Computed values

Task: estimate the PBEsol+SOC result for a neutral Sb-on-Te antisite defect in USbTe in P4/nmm (24-site supercell).
Answer: density of states within about 0.4 eV of the Fermi level 1.792 states/eV per atom, net spin moment of the cell 15.83 μB, largest spin moment on one atom 1.931 μB and largest orbital moment on one atom, in size 2.904 μB

Q: What does r2SCAN+D3(BJ) give for Sn2SSe3 in P2/m?
A: The lattice constant a is 6.549 Å, the lattice constant b is 3.786 Å, the lattice constant c is 12.32 Å, the density is 5.504 g/cm³, the mean distance to the nearest neighbour is 2.649 Å and the β of the conventional cell is 90.28 °.